Computed values

| compound | space group | case | method | remark | result |
|---|---|---|---|---|---|
| cesium palladium fluoride Cs₃PdF₅ | No. 127 | - | HSE06@PBE | - | calculated bandgap 4.49 eV |
| MnCrAl₂ intermetallic | No. 225 | - | MACE-MPA-0 (machine-learned potential) | - | atomic volume 13.7 Å³ per atom |
| potassium bismuth hafnium oxide KBiHf₂O₆ | No. 38 | - | DFT (r2SCAN) | - | harmonic mean of the directional hole effective masses 1.751 mₑ |
| strontium zirconium niobium oxide Sr₃Zr₂NbO₉ | No. 164 | +2.25% uniaxial strain parallel to [112̄0] | DFT (PBE) | doubtful: the cells may differ in a second way, such as a distortion that only some of them made, so their differences needn't come from the stated change | smallest first-neighbour distance of strontium 2.711 Å |
| ZrTi3Si8 | Amm2 | +0.8% uniaxial strain along [010] | DFT (r2SCAN) | - | near-Fermi-level density of states (DOS, window half-width ≈ 0.4 eV) 0.269 states/eV per atom; energy relative to the unstrained structure 0.613 meV per atom; tension-positive uniaxial stress 1.837 GPa |
| Ge₂Si | No. 119 | under biaxial strain of -2% in the (110) plane | rev-vdW-DF2 | - | calculated minimum direct band gap 0.369 eV |
| yttrium gallium aluminum nitride Y₂GaAlN₄ | No. 25 | - | DFT (LDA) | - | calculated bandgap 1.10 eV |
| Be15Nb6Ni8 | Fm-3m | - | DFT (PBE) | - | magnetic moment 0.00 μB/atom |